PW91 gives rhombohedral MoNi (No. 166) an electronic density of states near the Fermi level (within about 0.2 eV) of 1.278 states/eV per atom and a mean Fermi speed of 4.050 10⁵ m/s.